[B2GP-PLYP-D3(BJ)//ωB97X-D3(BJ)] the gas-phase dissociation Mo(MeCp)(CO)2(NO) → Mo(CO)2(NO) + MeCp (remark: not checked against measurements; the double hybrid and the other functionals disagree; spin-contaminated): 0 K bond dissociation energy = 6.04 eV
[HSE06 on r2SCAN geometries] SnO2 (P42/mnm) with As on 6.25% of the Sn sites (1.7×10²¹ cm⁻³), periodic array of neutral dopants, at the undoped r2SCAN lattice, no spin-orbit coupling (remark: not checked against measurements): retained spectral weight (unfolded band, Fermi surface) = 60 %, As-derived fraction of the band at the Fermi level E_F = 19 %, pre-doping band weight on the replaced atom at E_F = 3.3 %
[rev-vdW-DF2//r2SCAN+rVV10] Si(100)-(2×1) passivated with one F per dimer atom (two per dimer), etch step (*Ge)SiF3 + HF(g) → *GeH + SiF4(g) (HF breaking the last Si-Ge back bond; once the site has reacted with 2 F2; Ge in place of two of the site's Si neighbours), 1.18 nm² cell (remark: not checked against measurements; other bonds change too): E_rxn, isolated reactants to isolated products = -1.18 eV, reaction energy with products still adsorbed, relative to the separated reactants = -1.49 eV, reaction energy of the product desorption step = 0.30 eV
[harmonic transition-state theory on r2SCAN+rVV10//rev-vdW-DF2] the reaction SiH4* + Cl* → SiH3* + HCl* on Si-terminated PtSi(011) (axes b < a < c) (remark: the same calculation in rev-vdW-DF2 missed its lab check on barriers; a lower path, on which other bonds change too, may exist): log10(k_f/s⁻¹) at 200 °C, per site at unit coverages = -2.1, log10(k_f/s⁻¹) at 300 °C, per site at unit coverages = 0.3, log10(k_f/s⁻¹) at 400 °C, per site at unit coverages = 2.0, log10 of the backward rate constant in site⁻¹ s⁻¹ at 300 °C and unit coverages = 6.0
[rev-vdW-DF2] C2* on CO-precovered Ru(0001), 7.9 CO nm⁻², 1.02 nm² cell: shortest C–Ru bond length between adsorbate and surface = 2.03 Å, length of the C–C bond in the adsorbed state = 1.36 Å
[RPBE] Cu on a Co site at the Σ5 (310)[001] symmetric tilt grain boundary of CaF2-type CoSi₂, one solute atom per 0.89 nm² (remark: not checked against measurements): lowest segregation energy, referenced to a substitutional site in bulk CoSi₂ (negative values favour segregation) = -0.74 eV
[HSE06-D3(BJ)//r2SCAN+rVV10] a-Si₃N₄ surface bearing 4.3 NH₂ groups and 4.3 NH groups per nm², reaction N-H* + HfCpCl3 → N-Hf(C5H5)Cl2* + HCl (HfCpCl3 = trichloro(cyclopentadienyl)hafnium) at a full inhibitor layer of acetic acid (bound by AcOH + NH2* → C2H3O2* + NH3; 4.3 per nm²), less one molecule per cell,, 1.16 nm² cell (remark: not checked against measurements; its edge-sharing tetrahedra may be unusually reactive; one patch of a glass that a learned potential made; the slab has a lower form): apparent barrier (transition state vs. separated reactants) = 0.17 eV, E_a from the adsorbed state = 1.70 eV, ΔE_TS, inhibited minus uninhibited surface, each at its best site = 1.04 eV, E(adsorbed products) − E(separated reactants) = 0.15 eV, ΔE, separated reactants → separated products = -0.17 eV
[PBEsol] anatase TiO2 with 1 Sn for Ti in 8 formula units, stress-free, space group P-42m, the ideal anatase cell's axes a ≤ b (remark: the same calculation in PBEsol on the r2SCAN+rVV10 structure missed its lab check): electronic contribution to the permittivity along a = 6.38, ε_∞ along b = 6.38, high-frequency dielectric constant along c = 5.94
[ωB97M-V//PBE0-D3(BJ)] gas-phase reaction SnH3(iBu) → SnH2 + isobutane (remark: not checked against measurements): enthalpy of reaction at 298 K = 53.6 kJ mol⁻¹, ΔG (298 K, 1 bar) = 12 kJ mol⁻¹, ΔG (500 K, 1 bar) = -17 kJ mol⁻¹, ΔG (700 K, 1 bar) = -45 kJ mol⁻¹
[r2SCAN with spin–orbit coupling + Boltzmann transport with a constant mean free path] RhGa3 [Cmcm], r2SCAN structure, axes a < c < b (remark: not checked against measurements): relative resistivity change in a transverse magnetic field (orbital effect, averaged over three axes, B times mean free path of 100 T nm) = 1.7 %, relative resistivity change in a transverse magnetic field (orbital effect, averaged over three axes, B times mean free path of 1000 T nm) = 46 %, three-axis-averaged longitudinal orbital magnetoresistance at Bλ = 100 T·nm = 0.58 %, three-axis-averaged longitudinal orbital magnetoresistance at Bλ = 1000 T·nm = 15 %
[RPBE] ruthenium solute at the Σ11[1-10](113) symmetrical tilt grain boundary in face-centered cubic copper, one solute atom per 0.85 nm² (remark: the same calculation in r2SCAN missed its lab check): segregation energy at the preferred site with respect to the substitutional position in bulk Cu (negative = exothermic) = 0.03 eV
[r2SCAN+rVV10] a 6-atom Au cluster on Pt(111), lowest heaped or upright form (remark: the program warned about an electronic state): minimum Au–Au distance within the cluster = 2.64 Å, shortest distance to a surface Pt atom = 2.66 Å, sum of the Bader charges of the cluster atoms = 0.01 e, sum of the Hirshfeld spin moments of the cluster atoms = 0.0 μB, energy to detach the cluster from the support with its shape held frozen (positive if bound) = 10.08 eV
[HSE06 ΔSCF on r2SCAN+rVV10 geometries] low-cristobalite SiO₂ (101) facet terminated by single silanols at 4.9/nm², Cl atom (in Cl2Hf; bonded to Hf; one of 2 alike) of the adsorbed product of the step O-H* + O-HfCl3* → (O)2HfCl2* + HCl (earlier: HfCl4 binds at O-H and loses Cl as HCl), coverage 0.61 per nm² (remark: not checked against measurements; the product may have lower forms): ΔE_B(Cl 2p3/2) relative to Hf-bonded Cl in HfCl₄ gas = -0.96 eV
[r2SCAN ΔSCF on r2SCAN+rVV10 geometries] clean m-ZrO₂(-111), surface Zr atom (bonded to 6 O and H, and to N of the adsorbate; 1.3 Å below the adsorbate-free surface's top heavy atom) beside the adsorbed product of the step SiMe3(NMe2) → SiMe3* + NMe2*, coverage 0.75 per nm² (remark: its lab check passed, but had no case like this; the product may have lower forms; less sure for a transition metal in a compound): ΔE_B(Zr 3d5/2) relative to the substrate line = -0.16 eV, initial-state term of ΔE_B(Zr 3d5/2) relative to the substrate line = -0.09 eV, final-state (screening) contribution to the Zr 3d5/2 binding energy shift from the substrate line = -0.07 eV
[optB88-vdW//rev-vdW-DF2] (001) rhodium silicide surface [Pnma], outer planes as cut: Si/Si/Rh/Rh at depths of 0.0/0.7/1.7/2.3 Å, axes: 5.6 × 3.1 × 6.4 Å (remark: not checked against measurements): γ_surf (at mid-range chemical potentials) = 2.18 J m⁻²
[RPBE] pseudomorphic Co/Fe(110) (remark: the same calculation in r2SCAN+rVV10 missed its lab check on wetting; a layer relaxed to another structure in this method): ΔE_f (ML 2) per atom vs. unstrained bulk metal = 0.10 eV, ΔE_f (ML 3) per atom vs. unstrained bulk metal = 0.04 eV